DFT results

underdense amorphous InGaZnO4 of density 5.24 g/cm³, O atom (of a hydroxyl; neighbours Ga at 1.84 Å (which has 4 O), Zn at 2.00 Å (4 O); H at 0.982 Å; 0.98 Å from the defect) at interstitial H (charge +1; as a hydroxyl; nearest metals Ga at 2.3 Å, Zn at 2.6 Å, Zn at 2.8 Å, Ga at 3.3 Å and In at 3.5 Å) by r²SCAN (remark: such values missed their lab check; a learned potential made the glass) -> ¹⁷O C_Q 7.55 MHz, electric field gradient asymmetry parameter 0.51